First-principles data

We ran r2SCAN with spin–orbit coupling on Tl2ZrW3O12 [C2] and found that its r2SCAN gap with SOC is 3.32 eV.
We ran DFT-r2SCAN on Ca2NiCuP2 [P-6m2, hexagonal] and found that its elastic tensor component C11 is 194 GPa, its elastic tensor component C12 is 74.6 GPa, its elastic tensor component C13 is 40.2 GPa, its elastic tensor component C33 is 121 GPa and its elastic tensor component C44 is 42.7 GPa.
When MgPd2Cu2 [C2/m, monoclinic] is calculated with DFT-r2SCAN, the elastic tensor component C11 is 200 GPa, the elastic tensor component C12 is 111 GPa, the elastic tensor component C13 is 94.3 GPa, the elastic tensor component C22 is 169 GPa, the elastic tensor component C23 is 117 GPa and the elastic tensor component C33 is 198 GPa.
We ran DFT-r2SCAN on Co2NiGe [P4/mmm, tetragonal] and found that its volume is 11.4 Å³ per atom.